According to DFT-r2SCAN, EuRe2 [Fd-3m] has a largest atom-resolved magnetic moment of 6.58 Bohr magnetons, a saturation magnetization of 0.00 T and a magnitude of the spin polarization at the Fermi level of 0.0 %. At the DFT-HSE06 level, CsKH2 [P63/mmc] shows a calculated VBM–CBM gap of 3.5 eV. According to DFT-HSE06, Rb2LiTaO4 [I-4] has a calculated lowest direct bandgap of 5.76 eV. According to DFT-HSE06, LiBe2BC2 [I4/mmm] has a calculated lowest direct bandgap of 2.54 eV.